DFT results

## tetragonal Mg2SeS in No. 129, superlattice period 2 + 2
DFT (PBEsol) results
volume per atom: 18.8 Å^3/atom

## orthorhombic InGaP2 (indium gallium phosphide) in No. 65
DFT (PBEsol) results
remark: doubtful
average high-frequency dielectric constant: 10.26
zero-frequency electronic refractive index (directional average): 3.203

## Cd2Zn3O5 in R3m
DFT (PBEsol) results
volume per atom: 13.4 Å^3/atom

## trigonal HfTi4S4Se6 in No. 156, -3.6% axial strain in the [1-100] direction
rVV10 results
remark: without LO-TO splitting
highest-frequency Γ mode without LO–TO splitting: 351 1/cm

## tetragonal intermetallic LaRhAl5 in No. 123
DFT (PBEsol) results
bulk elastic modulus: 93 GPa

## rhombohedral Ag7TaO6 (silver tantalum oxide) in No. 146
MACE-MPA-0+D3(BJ) (machine-learned potential) results
formation enthalpy: -0.76 eV/atom

## hexagonal intermetallic TaCuAl in No. 189
MS1 results
formation enthalpy: -0.12 eV/atom

## cubic intermetallic CoPt3 in No. 221, (001) in-plane biaxial strain of +3%
r2SCAN+SOC results
computed bandgap energy: 0.00 eV

## orthorhombic Cs2CdS2 (cesium cadmium sulfide) in No. 72, (010) in-plane biaxial strain of -0.8%
r2SCAN50 results
computed bandgap energy: 5.78 eV

## orthorhombic SrCu2O3 (strontium copper oxide) in No. 59, -1.5% [001] uniaxial strain, lateral dimensions fixed
MACE-MPA-0 (machine-learned potential) results
strain-induced change in total energy: 0.964 meV/atom
σ (uniaxial, tension positive): -1.518 GPa

## tetragonal Ba5Se4Te in No. 87, in the unit cell of Sr5Se4Te
PET-OMat-S+D3(BJ) (machine-learned potential) results
remark: without LO-TO splitting
highest-frequency Γ mode without LO–TO splitting: 185 1/cm

## rhombohedral In3Al2P3As2 in No. 160, at p = 6 GPa
MS0 results
volume per atom: 23.0 Å^3/atom